The etch step (*NH)2(*O)Si(OH) + HF(g) + NH3(g) → (*NH)2(*O)SiF + H2O(g) + NH3(g) (HF replacing OH, with NH3 as the proton's relay) on amorphous Si2N2O with NH2, OH and NH surface densities of 1.7, 3.4 and 3.4 nm⁻², respectively (at the Si that starts bonded to O at 1.62, O at 1.66, N at 1.70 and N at 1.73 Å, whose 1.62 Å bond breaks, 1.18 nm² cell) was studied in HSE06-D3(BJ)//r2SCAN+rVV10 (remark: r2SCAN+rVV10 missed its lab check on barriers; a higher saddle may lie on the way; its edge-sharing tetrahedra may be unusually reactive; one patch of a glass that a learned potential made; one site of one small amorphous model; the saddle covers only a later part of the step; the saddle covers only part of the step; the surface is metastable, as it has a lower form), where its reverse barrier height measured from the adsorbed product state equals 0.74 eV.
an N dangling bond (backed by two Ga and one Al) near the interface of SiO2 on the polar faces of Al0.25Ga0.75N (0.8 Å into the Al0.25Ga0.75N from interface 2, the N face, (000-1), of Al0.25Ga0.75N against SiO2, total charge 0, reaction: N-H → bare N + H on a nearby anion) was studied in r2SCAN + transition-state theory with a kT/h prefactor (remark: one path at one site in one model; not checked against measurements), where its log₁₀ of the forward reaction rate (s⁻¹) including zero-point energy at 125 °C equals -2.7 and its log₁₀ of the forward reaction rate (s⁻¹) including zero-point energy at 400 °C equals 3.9.
Within r2SCAN, InAs (indium arsenide) in F-43m, cubic (in tension along [221], other stresses relaxed) is found to have a volumetric strain at a tensile strain of 15% of 6.8 %, a volumetric strain at a tensile strain of 17.5% of 7.6 %, a volumetric strain at a tensile strain of 20% of 8.2 %, a volumetric strain at a tensile strain of 22.5% of 8.7 % and a volumetric strain at a tensile strain of 25% of 11.5 %.
Ni_Mg in B1 magnesium oxide (charge -1, spin 1/2, about D2h symmetry, nucleus: O with 5 Mg at 2.05 to 2.09 Å and 1 Ni at 2.15 Å, 2.15 Å from the atom with the most spin, mean of 2 alike) was studied in DD-PBE0 on HSE06 geometries, where its isotropic part of the ¹⁷O hyperfine tensor equals -25.0 MHz, its uniaxial hyperfine constant b of the oxygen-17 nucleus (A∥ = a + 2b) equals -3.84 MHz, its ¹⁷O CQ equals -0.81 MHz and its Voronoi spin population of the atom equals 0.017 electrons.